First-principles data

Q: What does PBE0@PBE give for cubic GaN?
A: The theoretical smallest direct gap is 3.668 eV.
Experimentally, GaN (F-43m) has a band gap of 3.28 eV (zinc blende, direct).

Task: estimate the MEAM (force field) result for the (110) surface of CoTi [Pm-3m] (8.3 Å film).
Answer: surface energy 2.69 J/m2

Q: What does DFT-PBE give for In6AsP2Sb3 [P31m, No. 157]?
A: The lattice constant a is 7.738 Å, the lattice constant c is 7.368 Å, the density is 5.177 g/cm³, the mean distance to the nearest neighbour is 2.677 Å and the shortest distance between two atoms is 2.592 Å.

Q: What does PET-MAD-S 1.6 (machine-learned potential) give for Ti2WNbO8 [Cm, No. 8]?
A: The bulk modulus is 160 GPa.

Task: estimate the DFT-PBEsol result for NbTa2Si6(001) [C222, No. 21] (19.8 Å thick) (remark: doubtful: it includes the strain energy of another functional's geometry).
Answer: surface energy 2.67 J/m2

Q: What does revPBE give for GaInPt(110) [F-43m, No. 216] (4.4 Å thick)?
A: The work function is 3.80 eV.

Task: estimate the PBE+D3(BJ) result for a 2D form of Sn3ZrS8 [P2/m, No. 10] (1-layer).
Answer: electron affinity 5.83 eV

Q: What does vdW-DF-cx give for CuCo [C2/m, No. 12]?
A: The net magnetic moment is 0.76 μB/atom.